Relaxed structures from a DFT study of an O vacancy near the interface of monoclinic ZrO2(001) on amorphous SiO2

They can include metastable forms and reference structures, such as a clean host or a free molecule. Learned potentials proposed many of the starting structures, and made any amorphous part.

A periodic cell (O355Si78Zr100), relaxed in HSE06:
533
Lattice="11.6852 11.6515 0 -11.4247 11.6515 0 0 0 26.6745" pbc="T T T"
O -0.945 1.861 0.144
O 0.547 4.127 0.103
O 2.904 8.707 0.149
O -3.531 8.907 0.127
O 8.04 8.972 0.137
O -8.058 11.423 0.108
O 3.486 11.427 0.1
O -0.818 13.5 0.149
O 0.664 15.782 0.1
O 3.025 20.365 0.129
O 1.186 6.811 0.235
O 1.313 18.467 0.24
O -5.18 15.822 0.36
O 6.363 15.84 0.356
O 0.604 9.387 0.526
O 2.931 13.96 0.541
O 0.729 21.044 0.53
O -1.821 5.357 0.564
O -8.614 13.95 0.556
O -1.717 17.02 0.579
Zr -5.79 11.491 0.678
Zr 5.754 11.488 0.68
O -3.905 11.934 0.651
O 7.64 11.936 0.658
O -6.085 7.092 0.823
O 5.453 6.993 0.994
Zr -1.46 9.083 1.003
Zr 3.679 18.483 1.018
Zr -1.34 20.746 1.004
Zr 3.51 6.815 1.092
Zr 0.808 2.255 1.278
Zr -3.721 4.522 1.283
Zr 0.936 13.913 1.276
Zr -3.604 16.172 1.307
Zr -2.224 12.449 1.438
Zr 9.327 12.452 1.432
Zr -6.645 14.858 1.432
Zr 4.912 14.871 1.429
Zr 0.139 5.641 1.621
Zr -9.118 10.188 1.585
Zr 2.441 10.198 1.584
Zr 0.264 17.302 1.628
Zr 6.874 8.039 1.701
Zr -4.681 8.055 1.696
O 3.634 4.881 1.795
O -10.206 11.978 1.822
O 1.346 11.984 1.818
O 3.804 16.584 1.807
O -5.634 9.818 1.913
O 5.887 9.797 1.893
O -3.035 14.365 1.858
O 8.522 14.367 1.852
O -0.81 7.423 2.052
O -0.69 19.079 2.057
O -1.353 10.793 2.435
O 10.202 10.8 2.434
O -5.92 13.113 2.397
O 5.641 13.133 2.397
O -3.752 6.223 2.495
O -3.698 17.904 2.544
O 0.917 3.823 2.591
O -8.243 8.449 2.611
O 3.307 8.46 2.622
O 1.038 15.479 2.588
O -2.851 8.734 2.75
O 8.713 8.738 2.75
O -0.629 1.763 2.785
O 1.768 6.333 2.817
O -7.659 11.046 2.826
O 3.913 11.06 2.806
O -0.502 13.415 2.786
O 1.866 17.977 2.84
O -5.061 15.683 2.881
O 6.498 15.699 2.873
O -1.131 5.173 3.269
O 1.259 9.831 3.296
O -3.226 12.216 3.317
O 8.324 12.218 3.313
O -7.849 14.524 3.289
O 3.686 14.526 3.264
O -1.03 16.824 3.264
O 1.388 21.475 3.299
O -5.615 7.653 3.528
Zr 2.657 4.646 3.742
Zr -11.2 11.661 3.701
Zr 0.357 11.665 3.7
Zr -4.211 13.96 3.745
Zr 7.343 13.97 3.736
Zr 2.788 16.308 3.744
Zr -1.97 7.039 3.753
Zr -6.665 9.432 3.787
Zr 4.905 9.429 3.751
Zr -1.848 18.702 3.763
Zr -2.807 10.395 4.125
Zr 8.746 10.398 4.119
Zr -7.416 12.71 4.063
Zr 4.142 12.718 4.056
Zr -0.604 3.392 4.198
Zr -5.178 5.748 4.206
Zr 1.8 8.021 4.162
Zr -0.477 15.049 4.195
Zr -5.045 17.389 4.202
Zr 1.924 19.664 4.164
O 4.377 5.471 4.476
O -4.827 10.109 4.502
O 6.731 10.077 4.501
O -9.465 12.441 4.456
O 2.092 12.441 4.453
O 4.504 17.078 4.522
O -2.615 3.062 4.553
O -0.217 7.613 4.608
O -2.487 14.708 4.557
O -0.093 19.261 4.615
O 1.31 3.672 5.146
O -0.928 10.656 5.077
O 10.623 10.656 5.076
O -5.525 12.985 5.072
O 6.032 12.991 5.066
O 1.438 15.327 5.144
O -3.277 5.991 5.154
O -7.887 8.329 5.197
O 3.688 8.324 5.177
O -3.15 17.637 5.162
O -0.296 1.479 5.385
O 2.108 6.119 5.443
O -2.498 8.449 5.417
O -7.113 10.804 5.392
O 4.446 10.817 5.391
O -0.164 13.132 5.385
O -4.744 15.449 5.444
O 6.81 15.458 5.436
O -2.365 20.104 5.422
O 2.236 17.773 5.453
O 1.39 9.055 5.947
O 8.349 11.415 5.947
O -7.802 13.718 5.948
O 3.754 13.731 5.936
O 1.509 20.709 5.95
O -0.973 4.432 5.998
O 5.998 6.721 6.02
O -3.201 11.411 5.956
O -0.843 16.084 5.997
O -5.546 6.659 6.09
Zr 1.612 1.746 6.337
Zr -5.206 11.046 6.342
Zr 6.345 11.045 6.334
Zr 1.745 13.4 6.333
Zr -3.001 4.087 6.397
Zr 3.966 6.421 6.407
Zr -0.598 8.683 6.391
Zr -2.869 15.737 6.401
Zr 4.099 18.057 6.425
Zr -0.469 20.334 6.398
Zr -1.439 12.073 6.744
Zr 10.109 12.072 6.74
Zr 5.489 14.424 6.749
Zr 0.784 5.105 6.824
Zr -3.788 7.407 6.827
Zr -8.416 9.734 6.784
Zr 3.151 9.742 6.77
Zr -6.067 14.422 6.753
Zr 0.914 16.756 6.825
Zr -3.659 19.065 6.817
O -9.383 11.538 7.086
O 2.177 11.541 7.083
O 4.426 4.588 7.17
O -4.76 9.199 7.151
O 6.805 9.209 7.157
O -2.359 13.912 7.191
O 9.191 13.912 7.185
O 4.549 16.227 7.191
O -0.129 6.913 7.282
O 0.001 18.563 7.288
O -0.593 10.37 7.674
O -5.179 12.718 7.696
O 6.374 12.717 7.691
O -0.468 22.025 7.676
O 1.658 3.394 7.755
O -2.922 5.712 7.81
O -7.526 8.032 7.807
O 4.03 8.034 7.793
O 1.786 15.044 7.755
O -2.796 17.367 7.809
O 0.121 1.292 7.999
O -6.71 10.598 7.978
O 4.846 10.595 7.977
O 0.253 12.941 8
O -4.326 15.3 8.044
O 7.227 15.3 8.041
O 2.485 5.962 8.075
O -2.104 8.252 8.085
O 2.615 17.609 8.083
O -1.976 19.902 8.087
O 2.025 9.38 8.535
O 9.008 11.733 8.55
O 2.148 21.028 8.542
O -2.54 11.734 8.554
O -7.114 14.113 8.58
O 4.436 14.105 8.577
O -0.317 4.746 8.663
O -4.839 7.091 8.728
O 6.696 7.082 8.7
O -0.191 16.394 8.663
Zr -10.449 11.207 8.928
Zr 1.11 11.205 8.926
Zr 3.353 4.251 9.017
Zr -5.831 8.881 8.992
Zr 5.725 8.882 8.987
Zr -3.44 13.543 8.954
Zr 8.113 13.544 8.951
Zr 3.483 15.896 9.024
Zr -1.235 6.569 9.126
Zr -1.104 18.219 9.127
Zr -6.686 12.262 9.321
Zr 4.87 12.26 9.319
Zr 0.161 2.925 9.418
Zr -2.101 9.924 9.389
Zr 9.451 9.925 9.389
Zr 0.29 14.575 9.419
Zr -4.394 5.254 9.475
Zr 2.512 7.627 9.481
Zr -4.264 16.906 9.472
Zr 2.643 19.274 9.49
O -8.692 11.905 9.708
O 2.865 11.9 9.71
O -4.092 9.602 9.782
O 7.464 9.588 9.789
O -1.835 2.441 9.934
O -1.705 14.091 9.938
O -6.278 16.583 9.911
O 5.278 16.581 9.916
O 0.54 7.165 9.963
O 0.67 18.813 9.969
O -0.224 10.226 10.233
O -0.097 21.878 10.233
O 2.027 3.212 10.348
O -4.794 12.508 10.294
O 6.761 12.508 10.292
O -2.537 5.419 10.444
O -7.112 7.808 10.431
O 4.441 7.809 10.422
O 2.154 14.86 10.35
O -2.409 17.07 10.443
O 0.481 0.992 10.608
O -6.357 10.304 10.564
O 5.201 10.304 10.563
O 0.612 12.642 10.607
O -4.019 14.967 10.579
O 7.537 14.966 10.578
O 2.867 5.637 10.672
O 2.998 17.286 10.678
O -1.77 7.96 10.794
O -1.639 19.609 10.797
O 2.122 8.921 11.14
O -7.073 13.284 11.108
O 4.482 13.286 11.105
O 2.253 20.569 11.145
O -2.518 11.044 11.182
O 9.035 11.045 11.18
O -0.219 3.908 11.299
O -0.09 15.561 11.299
Zr -2.268 3.657 11.642
O -4.802 6.186 11.586
Zr -9.084 12.865 11.581
Zr 2.471 12.864 11.581
Zr -2.139 15.309 11.643
O -4.673 17.846 11.578
Zr 4.749 5.971 11.671
Zr -4.431 10.541 11.662
Zr 7.124 10.538 11.664
Zr 4.881 17.619 11.678
Zr 0.113 8.319 11.761
Zr -5.25 13.873 11.83
Zr 6.305 13.872 11.829
Zr 0.244 19.967 11.764
Zr -7.683 9.542 11.934
Zr 3.871 9.545 11.929
Zr -0.722 11.63 11.884
Zr 10.832 11.629 11.883
Zr 1.569 4.63 12.072
Zr 1.697 16.28 12.075
O -3.955 8.837 12.435
O 7.605 8.839 12.444
O -8.509 11.23 12.374
O 3.047 11.231 12.378
Zr -3.08 7.099 12.464
O -6.388 15.527 12.54
O 5.168 15.525 12.544
Zr -2.948 18.751 12.465
O 1.474 6.936 12.605
O 1.604 18.583 12.609
O -0.472 9.915 12.735
O -0.344 21.566 12.734
O 2.57 2.915 12.902
O -4.18 12.341 12.93
O 7.376 12.341 12.928
O -1.734 13.298 12.884
O 9.821 13.298 12.882
O 2.7 14.565 12.903
O -7.543 7.785 13.046
O 4.013 7.786 13.04
O -2.122 4.976 13.148
O -6.06 10.612 13.134
O 5.495 10.611 13.134
O -3.752 14.743 13.088
O 7.803 14.743 13.086
O -1.993 16.629 13.147
O -0.988 7.115 13.249
O -10.743 12.269 13.221
O 0.812 12.271 13.222
O 3.308 5.456 13.308
O 3.439 17.104 13.313
O -0.856 18.767 13.253
Si 2.73 6.945 13.618
O -6.63 13.259 13.65
O 4.925 13.257 13.648
Si -7.394 14.77 13.588
Si 4.16 14.767 13.59
Si 2.86 18.593 13.623
O 0.476 4.831 13.68
Si -3.137 13.37 13.701
Si 8.418 13.37 13.7
O 0.604 16.48 13.683
Si -0.881 5.622 13.987
Si -0.752 17.272 13.99
O 1.589 9.879 14.309
Si -6.377 11.712 14.277
Si 5.179 11.711 14.277
O 1.717 21.526 14.308
O -3.401 7.007 14.45
Si -10.74 11.335 14.528
Si 0.817 11.339 14.53
O -3.268 18.654 14.451
O 2.305 7.462 15.096
O -0.685 11.063 15.123
O 10.867 11.061 15.119
O -7.631 11.166 15.093
O 3.926 11.167 15.097
O -7.471 15.226 15.091
O 4.078 15.217 15.094
O 2.431 19.109 15.1
O -3.228 13.346 15.325
O 8.329 13.347 15.324
O -5.288 11.904 15.441
O 6.269 11.907 15.439
O -1.044 5.402 15.587
Si 1.636 8.858 15.582
O -0.915 17.051 15.589
Si 1.763 20.506 15.583
O -2.475 9.147 15.676
O 9.076 9.146 15.678
O -9.931 11.997 15.787
O 1.626 12.002 15.787
Si -3.225 7.708 15.877
Si -3.094 19.356 15.879
O 0.105 8.723 16.062
Si -1.091 9.833 16.109
O 0.232 20.374 16.064
Si -0.964 21.485 16.107
Si -8.636 11.187 16.338
Si 2.92 11.19 16.341
Si -4.532 13.038 16.291
Si 7.024 13.041 16.289
O -4.672 7.916 16.543
O 6.882 7.905 16.543
O -5.431 14.385 16.521
O 6.127 14.388 16.519
Si -6.822 15.238 16.555
Si 4.734 15.239 16.555
O -9.036 9.644 16.697
O 2.519 9.648 16.698
O 4.756 5.15 16.911
O 4.885 16.805 16.902
Si -1.186 5.858 17.129
O -2.415 6.9 17.052
Si -1.055 17.508 17.131
O -2.282 18.552 17.055
O -7.935 14.583 17.515
O 3.628 14.588 17.525
O 0.183 6.569 17.614
O -1.208 10.408 17.597
O 10.346 10.414 17.593
O -8.01 11.936 17.61
O 3.543 11.941 17.613
O 0.317 18.217 17.614
O -6.906 7.731 17.723
O 4.646 7.732 17.717
O -4.204 12.404 17.74
O 7.351 12.406 17.738
Si -5.408 8.362 17.891
Si 6.144 8.363 17.886
Si 4.225 6.191 18.038
O -5.195 9.954 17.998
O 6.362 9.955 17.98
Si 4.357 17.841 18.036
O -1.424 4.693 18.273
O 2.644 6.086 18.267
O -1.294 16.344 18.276
O 2.777 17.736 18.271
Si -8.354 13.311 18.4
Si 3.205 13.316 18.406
O 1.502 1.663 18.748
Si -4.475 11.173 18.785
Si 7.078 11.169 18.777
O 1.636 13.325 18.753
Si 1.191 6.434 18.861
Si 1.323 18.084 18.863
Si -1.417 10.709 19.155
Si 10.135 10.708 19.152
O -4.861 7.741 19.298
O 6.685 7.753 19.299
O 5 5.726 19.372
O -3.021 10.807 19.423
O 8.531 10.803 19.418
O 5.137 17.367 19.366
O -0.632 12.07 19.516
O 10.918 12.068 19.519
O 1.255 7.807 19.691
O -7.429 13.377 19.705
O 4.129 13.376 19.712
O 1.387 19.459 19.691
Si -0.753 4.407 19.754
O 0.624 5.263 19.821
Si -0.624 16.06 19.759
O 0.753 16.915 19.825
Si 0.386 1.472 19.909
O 6.011 11.511 19.94
Si 0.518 13.127 19.912
O -0.736 9.529 20.038
O -5.537 11.524 19.951
O -0.607 21.178 20.031
O -0.387 2.872 20.052
O -0.259 14.525 20.06
Si -5.376 6.476 20.16
Si 6.171 6.491 20.165
O -4.14 5.485 20.402
O -4.015 17.155 20.409
O -9.73 10.204 20.518
O 1.826 10.203 20.518
Si 0.708 9.019 20.579
Si 0.837 20.671 20.576
Si -6.589 12.465 20.73
Si 4.968 12.455 20.729
O -1.726 4.84 20.976
O -1.601 16.498 20.977
O -10.242 12.638 21.256
O 1.315 12.637 21.258
Si -3.186 5.015 21.616
O -6.041 6.871 21.593
O 5.505 6.89 21.597
Si -9.338 11.325 21.635
Si 2.219 11.323 21.636
O 3.821 11.646 21.581
O -7.736 11.653 21.581
O -5.626 13.441 21.569
O 5.942 13.417 21.572
Si -3.058 16.684 21.62
O 0.558 8.579 22.136
O -6.172 15.93 22.114
O 5.392 15.908 22.098
O 0.682 20.235 22.133
O -3.663 15.272 22.209
O 7.9 15.253 22.205
Si -5.172 14.701 22.448
Si 6.391 14.682 22.444
Si 5.086 5.782 22.7
Si 5.217 17.409 22.688
O -3.197 6.19 22.758
O -3.06 17.862 22.759
O -9.796 10.694 23.08
O 1.762 10.693 23.081
O 3.725 17.531 23.235
O 3.605 5.912 23.273
Si 0.789 9.428 23.494
Si 0.91 21.084 23.491
O -5.484 5.908 23.961
O 6.202 14.147 23.97
O -5.356 14.155 23.97
O -5.345 17.589 23.965
Si -4.069 6.649 24.062
O -0.633 9.927 24.056
Si -3.93 18.327 24.064
O -0.511 21.588 24.051
O -4.313 8.222 24.318
O 7.261 8.25 24.328
O -1.195 12.363 24.44
O 10.377 12.378 24.433
O -0.171 3.013 24.519
O 1.753 4.744 24.495
O -0.078 14.66 24.523
O 1.857 16.367 24.466
O -3.147 10.473 24.566
O 8.407 10.514 24.565
Si 3.266 5.231 24.713
O 1.38 8.498 24.679
O -7.874 13.123 24.683
O 3.681 13.114 24.675
Si 3.371 16.855 24.672
O 1.491 20.149 24.676
O -0.735 5.528 24.857
Si -1.63 10.862 24.892
Si 9.929 10.883 24.89
O -0.619 17.182 24.867
Si -6.593 14.114 24.989
Si 4.96 14.106 24.983
O 4.303 15.572 25.032
O -7.238 15.583 25.055
Si 0.365 4.397 25.169
Si 0.474 16.042 25.166
Si -0.337 1.637 25.305
Si -0.222 13.279 25.304
O -3.305 6.07 25.373
Si -4.162 9.475 25.355
Si 7.404 9.509 25.361
O -3.183 17.739 25.377
O 1.278 12.732 25.75
O -5.492 10.275 25.774
O 6.058 10.291 25.767
O -10.269 12.732 25.765
O 3.594 17.886 25.84
Si -1.769 6.253 25.862
O 3.503 6.25 25.888
Si -1.65 17.911 25.872
O -1.328 7.765 26.099
Si -8.634 12.757 26.073
Si 2.911 12.76 26.063
O -1.2 19.42 26.107
Si 1.413 8.294 26.28
Si 1.526 19.948 26.277
O -6.161 13.503 26.445
O 5.387 13.509 26.445
O -1.496 10.849 26.512
O 10.07 10.87 26.509
